Computed values

Formula, System, Theory, Remark, ΔE_vac vs. the unmodified surface (referenced to the potential deep in the slab) [eV]
structurally rearranged OH-functionalized amorphous Al2O3 surface following OH-to-Cl ligand exchange at 1.8 nm⁻², cell area 1.11 nm², r2SCAN+rVV10, "a rebuilt layer, which a real surface needn't reach; one patch of a glass that a learned potential made", 1.43
"bare buckled-dimer Si(100), p(2×2) cell, following fluorine adsorption to 16.9 × 10¹⁴ cm⁻²", cell area 1.18 nm², RPBE//r2SCAN+rVV10, "a rebuilt layer, which a real surface needn't reach; r2SCAN+rVV10 missed its lab check on level shifts", 1.21
"a rearranged form of amorphous SiO2 with F, after replacing 2.1 O per nm² by 2 F each", 1.45 nm² cell, RPBE//r2SCAN+rVV10, one patch of a glass that a learned potential made, 0.05
"initially bare GaN(10-10), after adsorbing 18.3 F per nm²", 0.99 nm² cell, rev-vdW-DF2//r2SCAN+rVV10, "a rebuilt layer, which a real surface needn't reach", 2.60
"amorphous HfO2 with 6.7 OH per nm², after replacing 6.7 OH per nm² by Cl", 1.20 nm² cell, rev-vdW-DF2//r2SCAN+rVV10, "a rebuilt layer, which a real surface needn't reach; one patch of a glass that a learned potential made", 2.13
"initially bare anatase TiO2(101), after adsorbing 0.9 HF per nm²", 1.16 nm² cell, rev-vdW-DF2//r2SCAN+rVV10, -, 0.08
Cl-substituted monolayer MoS2 with 11.5 S atoms per nm² replaced, cell area 1.40 nm², HSE06//r2SCAN+rVV10, -, -1.25
"hydroxylated bixbyite In2O3(111), with 3.4 bridging OH per nm², after replacing 1.1 OH per nm² by F", 1.78 nm² cell, r2SCAN+rVV10, -, 0.51
"hydroxylated rutile SnO2(110), with 4.7 terminal OH and 4.7 bridging OH per nm², after replacing 7.0 OH per nm² by F", cell area 1.29 nm², rev-vdW-DF2//r2SCAN+rVV10, sensitive to the slab's thickness, 1.74
"HF-adsorbed MgO(100) (surface density 5.7 HF nm⁻², no preadsorbed species)", cell area 1.41 nm², rev-vdW-DF2//r2SCAN+rVV10, "a rebuilt layer, which a real surface needn't reach", -0.87
initially bare β-Si3N4(10-10) surface after substitution of 3 Cl for each of 3.0 N atoms per nm², cell area 1.32 nm², rev-vdW-DF2//r2SCAN+rVV10, "a rebuilt layer, which a real surface needn't reach; this coverage is unstable against its neighbours, or a lower structure was missed", -0.08
"InP (110) surface, bare before adsorption, with 8.2 × 10¹⁴ H atoms/cm² adsorbed", cell area 1.47 nm², HSE06//r2SCAN+rVV10, r2SCAN+rVV10 missed its lab check on level shifts, -0.14